When ZnYGaSn in Pmmm, No. 47 is calculated with PBEsol, the density of states within about 0.2 eV of the Fermi level is 0.441 states/eV per atom, the shear modulus (Hill average) is 37.81 GPa, the Young's modulus (Hill average) is 96.66 GPa, the Drude plasma energy (mean over directions) is 6.547 eV, the resistivity times mean free path, ρλ (mean over directions) is 10.71 10⁻¹⁶ Ω m² and the Poisson's ratio (Hill average) is 0.278.

We ran PET-OMat-S (machine-learned potential) on cubic cadmium sulfide in F-43m, No. 216 (biaxially strained by -0.5% in the (110) plane) and found that its energy relative to the unstrained cell is 0.345 meV/atom and its mean in-plane stress, positive in tension is -0.425 GPa.

When Au3PSe4 in Pmn21, No. 31 is calculated with r2SCAN, the mean electron mass is 0.43 electron masses.

We ran PBEsol on Y3ZnAlIn in I4/mmm, No. 139 and found that its energy of formation is -0.45 eV per atom.

We ran PBEsol on PbGeSeTe in R3m, No. 160 and found that its elastic Debye temperature is 210.3 K.

We ran optPBE-vdW on A15 Nb3Au and found that its density of states within about 0.4 eV of the Fermi level is 1.195 states/eV per atom.

When Lu2YBiO6 in R3, No. 146 is calculated with PBEsol, the calculated smallest direct gap is 3.168 eV.

When RuAl7 in P-1, No. 2 is calculated with r2SCAN, the resistivity at 300 K is 29.1 μΩ cm.

We ran HSE06 on CoFI in P21/m, No. 11 (remark: doubtful: it includes the strain energy of another functional's geometry) and found that its energy of formation is -1.55 eV per atom.

When AuSnSb in P3m1, No. 156 is calculated with SCAN+rVV10, the density of states within about 0.2 eV of the Fermi level is 0.416 states/eV per atom and the mean Fermi velocity is 11.79 10⁵ m/s.

We ran HSE06 on Sr3Ca3Pt3Ag2Au in C2, No. 5 (biaxially strained by +1.2% in the (100) plane) and found that its volume is 27.2 Å³ per atom.

When tetragonal perovskite lead titanate ((100) biaxial strain, ε∥ = +3%, ε⊥ = 0) is calculated with PBEsol, the energy relative to the unstrained cell is 13.30 meV/atom and the mean in-plane stress, positive in tension is 5.076 GPa.

We ran PBEsol on Cs2RbTlCl4 in I4/mmm (+2% uniaxial strain along [001]) and found that its lowest optical phonon at the zone centre (negative if imaginary) is -49.12 cm⁻¹.

When TiNb3B4 in Cm, No. 8 is calculated with PET-OMat-S (machine-learned potential), the lowest optical phonon at the zone centre (negative if imaginary) is 213.7 cm⁻¹.

When In2GaAs2Sb in P-3m1, No. 164 (under +2.25% shear between [0001] and [1-100]) is calculated with PET-MAD-S 1.6 (machine-learned potential), the energy relative to the unstrained cell is 1.334 meV/atom and the shear stress is 0.849 GPa.

We ran HSE06 on Ge3Si2 in R-3m (+1.5% biaxial strain in the (0001) plane) and found that its calculated smallest direct gap is 1.001 eV, its energy relative to the unstrained cell is 6.024 meV/atom and its mean in-plane stress, positive in tension is 2.885 GPa.

When Sr2AlNbO6 (strontium aluminum niobate) in Fm-3m, No. 225 (biaxially strained by -0.5% in the (110) plane) is calculated with r2SCAN, the calculated band gap is 3.49 eV.

We ran PBEsol on ScAl4Sb4P in I-4, No. 82 and found that its volume is 28.1 Å³ per atom.

When Ti2Ag in I4/mmm (+2% uniaxial strain along [100]) is calculated with HSE06 (remark: without LO-TO splitting), the top optical phonon is 311 cm⁻¹.

When AgAlS2 (silver aluminum sulfide) in R-3m, No. 166 is calculated with TASK, the calculated band gap is 2.88 eV. When AgAlS2 (chalcopyrite, I-42d) is measured, the band gap is 3.13 eV.

When Ta2V3Mn in R-3m, No. 166 is calculated with r2SCAN+rVV10, the volume is 14.3 Å³ per atom.

We ran PBEsol on K2NaLiCu4Se4 in C2/m, No. 12 (remark: doubtful: the cell and its end members may not have kept one structure) and found that its energy of mixing from KNaCu2Se2 and KLiCu2Se2 in the P-3m1 structure is 15.67 meV/atom.

When Cu2CdI4 in I-42m is calculated with PBEsol, the elastic constant C13 is 15.94 GPa, the elastic constant C33 is 26.21 GPa, the elastic constant C44 is 12.38 GPa, the Poisson's ratio (Hill average) is 0.296, the longitudinal speed of sound in a polycrystal is 2.495 km/s and the transverse speed of sound in a polycrystal is 1.344 km/s.

We ran HSE06 on CsNaH4N2 in Pm, No. 6 and found that its calculated smallest direct gap is 2.805 eV.